DFT results

1. bare C54-TiSi2(001), surface Ti atom (bonded to 4 Si, and to 2 O and Ru of the adsorbate; level with the adsorbate-free surface's top heavy atom) beside reacted RuO4 (split into O3Ru (on Si and Ti) and O (on Si and Ti)), coverage 0.64 per nm²: PBEsol ΔSCF on r2SCAN+rVV10 geometries (remark: its lab check passed, but had no case like this; the thin slab distorts; the surface is metastable, as it has a lower form; other products may be lower) core-level Ti 2p3/2 binding-energy shift (relative to the substrate's own line) 0.91 eV
2. clean (100) surface of TiN, surface Ti atom (bonded to 5 N, and to N of the adsorbate; 0.1 Å below the adsorbate-free surface's top heavy atom) beside intact adsorbed trimethyl(pyrrolidino)silane, adsorbed at a surface density of 0.86 × 10¹⁴ per cm²: RPBE ΔSCF on r2SCAN+rVV10 geometries (remark: its lab check passed, but had no case like this) core-level Ti 2p3/2 binding-energy shift (relative to the substrate's own line) 0.14 eV